{"formula": "orthorhombic Ta2NbCN2", "sg": "Amm2", "xc": "LDA", "DOS within ~0.2 eV of EF [states/eV per atom]": 0.230}
{"formula": "tetragonal ordered Hg0.5Zn0.5Al3", "sg": "P4/mmm", "case": "(110)-plane biaxial strain: +1.2%", "xc": "PBEsol", "DOS within ~0.2 eV of EF [states/eV per atom]": 0.373, "⟨σ∥⟩ (tension positive) [GPa]": 1.346}
{"formula": "cubic Rh3Ge", "sg": "Pm-3m", "xc": "PBE", "DOS within ~0.2 eV of EF [states/eV per atom]": 1.242, "Fermi-surface average of vF [10⁵ m/s]": 2.385, "Hill-averaged shear modulus GH [GPa]": 57.63, "Hill Young's modulus EH [GPa]": 158.7, "elastic stiffness constant C11 [GPa]": 247.1, "elastic stiffness constant C12 [GPa]": 197.7}
{"formula": "In5Sb4As", "sg": "R3m", "case": "+3% uniaxial strain along [0001]", "xc": "LDA", "DOS within ~0.2 eV of EF [states/eV per atom]": 0.042}